Q: What does HSE06 hybrid DFT give for rhombohedral Rb₆OBr₄ (R3̄c)?
A: The calculated band-gap energy is 2.86 eV.